Calculated properties

According to HSE06+D3(BJ), a sheet of Zr4TaS10 (C2/m) (1 layer) has a theoretical E_g of 0.0 eV.

At the r2SCAN level, Ge(C)^0 (site 2 of 3) in Ge4Si5C3 (P3m1, #156) (36-atom cell) (remark: doubtful: the result may have an error that comes from the set-up or the analysis) shows an avg. 1NN radial relaxation around the defect (+ outward, − inward) of 0.322 Å.

According to HSE06, the (100) surface of MgZn2S3 (Cmc21) (11.6 Å film) has an electron affinity (EA) of 3.2 eV.

At the DD-r2SCANH level, Zn3P2O8 (P-1, #2) shows a median optical excitation energy of 15.74 eV.

At the r2SCAN level, Ag(Pd) (site 3 of 4) in TiPd9Al2 (P4/mmm, #123) (1 in 36) shows an electronic density of states near the Fermi level (within about 0.4 eV) of 0.542 states/eV per atom.

At the vdW-DF3-opt2 level, Sc4BBrCl4 (010) (C2/m, #12) (7.1 Å film) (remark: doubtful: it includes the strain energy of another functional's geometry) shows a γ_surf of 1.1 J m-2.

According to r2SCAN, the (110) surface of Ag2O3 (Fdd2) (4.0 Å film) has a theoretical E_g of 0.0 eV.

At the PBEsol level, PdZn5 (010) (Cmmm, #65) (11.5 Å film) shows a work function Φ of 4.5 eV.

According to HSE06, V(In)^0 (14-fold site) in CaPd6In6 (C2/m, #12) (26-atom cell) has an electronic density of states near the Fermi level (within about 0.4 eV) of 0.384 states/eV per atom.

At the r2SCAN level, Hf(Ti) in Ti2WNi (Fm-3m, #225) (1 in 16) shows an electronic density of states near the Fermi level (within about 0.4 eV) of 0.619 states/eV per atom.

At the r2SCAN+rVV10 level, W(Nb) in L12 NbRu3 (Pm-3m, #221) (1 in 8) shows a substitutional energy of 0.5 eV.

At the r2SCAN level, Cs(Rb) in Rb2NiF5 (P4/mmm, #123) (1 in 8) shows a lattice parameter a of 6.029 Å, a unit-cell parameter c of 4.047 Å, an avg. dopant–NN distance (10 neighbors) of 3.039 Å and a relative change in volume per atom of 2.113 %.

At the r2SCAN+D3(BJ)-ATM level, Al2V2O7 (001) (C2/c, #15) (14.5 Å film) shows an electron affinity (EA) of 5.0 eV.

According to MACE-MPA-0 (machine-learned potential), V(Cs)^0 in CsRb2Au3As2 (R-3m, #166) (32-atom cell, from the pure elements) has a defect formation energy of 0.9 eV.

According to HISS, Sn3Ge4 (001) (C2/m, #12) (12.8 Å film, hydrogen-capped) (remark: doubtful: this k-mesh is coarse for a metal) has an electron affinity (EA) of 3.7 eV.

According to WC, D024 ZrPd3 (P63/mmc, #194) has a theoretical E_g of 0.0 eV.

According to rVV10, Cu2Bi2O2SSe (P4mm, #99) has an E_form of -0.8 eV/atom.

At the LDA level, SrBe2PAs (100) (I4mm, #107) (5.6 Å film) (remark: doubtful: the cells may differ in a second way, such as a distortion that only some of them made, so their differences needn't come from the stated change) shows a work function Φ of 4.1 eV.

At the r2SCAN+rVV10 level, Li2TlICl2 (I-42m, #121) shows an E_form of -1.6 eV/atom.

According to MS2, ZrTi2N3 (C2/m, #12) has an electronic density of states near the Fermi level (within about 0.4 eV) of 0.400 states/eV per atom.

According to r2SCAN, ScPt4Al3 (11-20) (R-3m, #166) (10.7 Å film) has a γ_surf of 1.6 J m-2.

At the HSE06 level, As(Se) (site 2 of 3) in Cd3ZnSSe3 (P3m1, #156) (1 in 12) (remark: doubtful: a missing or small moment may come from starting with too little spin, or none) shows a theoretical largest E_g near the Fermi energy of 1.071 eV, a net spin magnetic moment per cell of 0.000 μB and a highest spin magnetic moment among all atomic sites of 0.000 μB.

According to r2SCAN, As(Pd) in pyrite-type PdN2 (Pa-3, #205) (6.25% As) has a lattice parameter a of 4.987 Å and a relative change in volume per atom of -4.004 %.

At the r2SCAN+rVV10+SOC level, a neutral Se-on-Ir antisite in La8Ir3Te4Se (R-3m) (32-atom cell, from the pure elements) (remark: doubtful: it includes the strain energy of another functional's geometry) shows a defect formation energy of -3.5 eV.

At the RS-DDH level, tetragonal PbO shows a theoretical largest E_g near the Fermi energy of 2.072 eV and a theoretical energy separation between the highest filled and lowest empty states of 2.072 eV. Measurements on PbO (P4/nmm) find a band gap of 1.9 eV (litharge (α, tetragonal)).

At the PBEsol level, V(Ir)^0 (site 1 of 2) in Ti3Nb3Ir2 (Pmm2, #25) (32-atom cell) shows an electronic density of states near the Fermi level (within about 0.4 eV) of 0.949 states/eV per atom.

According to AM05, K2NaTiOF5 (100) (I4mm, #107) (11.7 Å film) has an ionisation energy of 6.6 eV.

According to PET-OMat-S (machine-learned potential), Nb2TaMo5W (Cm, #8) has a compression modulus of 232 GPa.

At the LDA level, a two-dimensional (2D) nanosheet of Ga2SeS (R3m, #160) (1 layer) (remark: doubtful) shows an electron affinity (EA) of 3.8 eV.

According to HSE06, AuGa (11-20) (P63/mmc, #194) (5.8 Å film) has a theoretical E_g of 0.0 eV. Experiment gives bulk AuGa (B31, Pnma) a band gap of 0 eV (a metal, no gap).

According to SOGGA, Ag4Cu (Cmcm, #63) has an electronic density of states near the Fermi level (within about 0.2 eV) of 0.268 states/eV per atom.

At the PET-OMAD-S (machine-learned potential) level, V(Na)^0 (6-fold site) in Na16Ba6N (Im-3m, #229) (46-atom cell, from the pure elements) shows a defect formation energy of 0.3 eV.